the gas-phase ligand exchange SiF4 + BH3 → SiHF3 + BH2F was studied in ωB97X-D3(BJ), where its ΔS_rxn at 298 K and 1 bar equals 28.5 J/(mol K) and its ZPE correction to ΔH_rxn equals 4.6 kJ mol⁻¹. Within rev-vdW-DF2//r2SCAN+rVV10, the reaction SnCl2(g) + H* → SnHCl2* (insertion in a surface bond) at a surface Si atom on H:Si(001)-2×1 (2.36 nm² supercell) (remark: not checked against measurements) is found to have an E_ads before reaction (negative = bound) of -0.60 eV and a ΔE from reactants at infinite separation to product of -0.29 eV. A Si-site vacancy (VSi) in sinoite (Si2N2O) (charge -1, spin 1/2, about C1 symmetry, nucleus: O with 2 Si at 1.62 to 1.63 Å, 2.64 Å from the atom with the most spin) was studied in HSE06 (remark: this charge is never the stable one), where its N_p↑ − N_p↓ in the atom's PAW sphere equals 0.029 electrons. Within r²SCAN, Al on In's site next to C on O's site in bixbyite In2O3 (space group Ia-3) (charge +4, C1 symmetry, local vibrational mode: the 4th highest of 7 found about its light atoms) (remark: its lab check passed, but had no case like this; further local modes may be missing) is found to have a harmonic frequency ω of 768 cm-1. Within HSE06 ΔSCF, an In atom (bonded to 4 O at 2.07 to 2.25 Å; 2.3 Å from the defect's centre; 5.9 Å into the amorphous InGaZnO4 from the interface) at an O vacancy (charge +2; 6.4 Å into the amorphous InGaZnO4 from the interface) in a stack of bilayer of a-Al2O3 on top of a-InGaZnO4 (remark: atoms' shifts narrowly missed their lab check; one small model of the interface; includes a wider rearrangement of the stack; atoms move off their sites; the defect has rebonded away from its first site) is found to have an E_B − ⟨E_B⟩ for In 3d (average taken inside the amorphous InGaZnO4 without the defect) of 0.92 eV. Within transition-state theory on rev-vdW-DF2//r2SCAN+rVV10, the reaction MoO2Cl2 → MoOCl2* + O* at a full inhibitor layer of trimethoxy(propyl)silane (bound by Si(nPr)(OMe)3 → SiC6H15O3* + ½ H2; 1.9 per nm²) on clean (0001) surface of ruthenium (A = 1.57 nm², P = 10 Pa) (remark: not checked against measurements; from a constrained structure, not a true saddle; the inhibitors move aside, over an unknown barrier; the top may be a constrained point on the way into the layer; with estimated vibrations) is found to have a log10(k_rev/s⁻¹) at 400 °C of 1.3. the CH4/β-Mo2N(001) adsorption system, bare surface (coverage 0.69 × 10¹⁴ cm⁻², molecular state) was studied in r2SCAN+rVV10 (remark: the surface is metastable, as it has a lower form), where its d_min(C_ads-Mo_surf) equals 2.86 Å and its largest Δd(C-H) on adsorption equals 0.012 Å. Within HSE06 on r2SCAN+rVV10 geometries, polar orthorhombic (Pca21) Hf0.5Zr0.5O2 with Al on 6.25% of the cation sites and compensating vacancies on 1.56% of the O sites ((111) film at -1% biaxial strain, one quasi-random Hf15Zr15Al2O63 cell, uniform polarization reversal with the polar and spacer layers swapping roles) (remark: not checked against measurements) is found to have an energy barrier to polarisation reversal, ΔE_b of 28.3 meV per formula unit. Within a collision-limit estimate on CCSD(T)//PBE0-D3(BJ), the gas-phase reaction Cu(acac)(C2Me2) → Cu(acac) + butyne (C2Me2: 2-butyne, acac: acetylacetonato, butyne: 2-butyne) (remark: not checked against measurements) is found to have an upper bound on log10(k∞/s⁻¹) at 200 °C of 0.4, an upper bound on log10(k∞/s⁻¹) at 300 °C of 3.6 and an upper bound on log10(k∞/s⁻¹) at 400 °C of 5.8. Within r2SCAN with HSE06 band edges, the Ar interstitial (Ar_i) in B-Ta2O5 (space group C2/c) (remark: a lower state may be missing; the carriers may be the host's own; the guest may have taken a host atom's site) is found to have a zero-phonon line energy E_ZPL for capture of an electron by the defect with charge +3 of 3.12 eV, a structural relaxation energy after a defect of charge +3 captures an electron of 0.87 eV and a PL band width W(300 K) for electron capture by the +3 state of 0.63 eV. Within ωB97M-V/SMD//B3LYP-D4, the second transition state in the aqueous cleavage of the Si-O bond of Si(OH)2-O in the ring Si(OH)2O(Si(OH)2O)2 (a cluster model of strained SiO2) by HF (3 further explicit waters, etchant at 1 mol/L, associative path; at this point: Si-O breaks and H transfer) is found to have a Si-O WBO (bond to leaving group) of 0.41, a central Si atomic charge (IAO) of 1.92 e and a leaving-oxygen IAO charge of -0.94 e. Within PBE0-D3(BJ)/SMD//B3LYP-D4, the cleavage of the Si–C bond in Si(CH2SiH3)(OH)2-CH2SiH3 (model cluster for SiC or SiCO) by aqueous OH⁻ (microsolvated by 3 extra waters, 1 mol/L etchant, associative route) (remark: this method missed its lab check) is found to have a largest free energy barrier at 25 °C measured from the reactants or any preceding minimum of 117.7 kJ mol⁻¹ and a log₁₀(k_TST/s⁻¹) per bond (25 °C, [etchant] = 1 M) of -7.8. Within binary-encounter-Bethe (BEB) theory on Hartree-Fock orbitals with an ωB97M-V threshold, gaseous SiCl3(NEt2) (name: trichloro(diethylamino)silane) (remark: not checked against measurements) is found to have a Maxwellian-averaged ionization rate coefficient at an electron temperature of 2 eV of 3.8e-16 m³/s, a Maxwellian-averaged ionization rate coefficient at an electron temperature of 3 eV of 3.5e-15 m³/s, a Maxwellian-averaged ionization rate coefficient at an electron temperature of 5 eV of 2.6e-14 m³/s and a Maxwellian-averaged ionization rate coefficient at an electron temperature of 10 eV of 1.5e-13 m³/s. the gas-phase dissociative electron attachment e⁻ + SiBr2I → SiBrI⁻ + Br was studied in PBE0-D3(BJ)//ωB97X-D3(BJ) (remark: not checked against measurements), where its thermodynamic threshold (T = 0 K) equals 0.70 eV. CaGa2Al2 (space group I4/mmm) (r2SCAN structure) was studied in r2SCAN + Boltzmann transport with a constant mean free path (remark: this method missed its lab check; the mean Hall coefficient's sign depends on the scattering that is assumed; the bands' parts of the mean Hall coefficient nearly cancel, so unequal scattering could change even its sign; so anisotropic that a polycrystal's value can lie far from the mean), where its ordinary low-field Hall coefficient R_H for B ∥ a at 295 K (negative for electrons) equals 1.47 ×10⁻¹⁰ m³/C, its low-field ordinary R_H (295 K, H ∥ c) equals -3.14 ×10⁻¹⁰ m³/C and its direction-averaged ordinary low-field Hall coefficient R_H at 295 K (negative for electrons) equals -0.065 ×10⁻¹⁰ m³/C. Within r2SCAN+rVV10, tetragonal (P42/nmc) ZrO2 doped with 3.12 at.% Sn (cation basis) (zero stress, one Zr31SnO64 special quasirandom structure (SQS)) is found to have a Q_Bader(Sn), mean of 2.58 e, a Q_Bader(Zr), mean of 2.70 e and a Q_Bader(O), mean of -1.35 e.